Calculated properties

| Crystal | Symmetry | Functional | Magnon bandwidth [meV] |
|---|---|---|---|
| Cu$_{2}$MnTe$_{2}$ | F$\bar{4}$3m, cubic | DFT-r2SCAN | 8.2 |